| Compound | Case | Method | Remark | ¹⁷O quadrupolar coupling constant C_Q [MHz] |
|---|---|---|---|---|
| amorphous InGaZnO$_4$ cooled from the melt at 3 K/ps | O atom (bonded to 1 Ga and 2 Zn; to 1 In, 1 Ga and 2 Zn without the defect; 3.26 Å from the defect) at an O vacancy holding two H (charge 0; as two H on metals; the missing O was bonded to 1 In, 1 Ga and 1 Zn; nearest metals Zn at 2.1 Å, In at 2.1 Å, Zn at 2.7 Å, Ga at 3.0 Å and Ga at 3.1 Å) | HSE06 on r2SCAN geometries | such values missed their lab check; a learned potential made the glass | 4.68 |